First-principles data

At the HSE06 level, TlBaO2Br (Cmcm) shows a computed band-gap energy of 2.41 eV.